Simulation summary

compound & space group & system & method & remark & result \\
\hline
rutile tin dioxide & P4$_{2}$/mnm, tetragonal & tin-site gold, total magnetic moment 0 μB for q = +1 and 1 μB for q = 0 & DFT (r2SCAN) & such values missed their lab check & relaxation energy (charge +1, from the geometry of charge 0) 0.98 eV; Huang Rhys factor (charge +1, from the geometry of charge 0) 17; effective phonon energy (charge +1, along the +1/0 configuration coordinate) 51 meV; relaxation energy (charge 0, from the geometry of charge +1) 1.00 eV; Huang Rhys factor (charge 0, from the geometry of charge +1) 20; effective phonon energy (charge 0, along the +1/0 configuration coordinate) 44 meV \\
wurtzite AlN & P63mc & As on N's site, net spin 1 μB at charge +1 and 0 μB at charge 0 & hybrid DFT (HSE06) & such values missed their lab check & relaxation energy (charge +1, from the geometry of charge 0) 0.72 eV; Huang Rhys factor (charge +1, from the geometry of charge 0) 15; effective phonon energy (charge +1, along the +1/0 configuration coordinate) 40 meV; relaxation energy (charge 0, from the geometry of charge +1) 0.85 eV; Huang Rhys factor (charge 0, from the geometry of charge +1) 15; effective phonon energy (charge 0, along the +1/0 configuration coordinate) 50 meV \\
bixbyite yttrium oxide & - & oxygen-site chlorine, total magnetic moment 0 μB for q = +1 and 1 μB for q = 0 & hybrid DFT (HSE06) & such values missed their lab check & relaxation energy (charge +1, from the geometry of charge 0) 1.31 eV; Huang Rhys factor (charge +1, from the geometry of charge 0) 35; effective phonon energy (charge +1, along the +1/0 configuration coordinate) 33 meV; effective phonon energy (charge 0, along the +1/0 configuration coordinate) 34 meV \\
wurtzite ZnO & P63mc & Re on Zn's site, net spin 2 μB at charge +3 and 3 μB at charge +2 & hybrid DFT (HSE06) & from an extrapolated curve; such values missed their lab check & relaxation energy (charge +2, from the geometry of charge +3) 1.20 eV; Huang Rhys factor (charge +2, from the geometry of charge +3) 41 \\